Simulation summary

MACE-MPA-0 (machine-learned potential) predicts that SrMgCdN2 [I4mm] (on the lattice of SrMgZnN2) has a lowest ω_opt(Γ) (< 0 if imaginary) of -235.8 1/cm.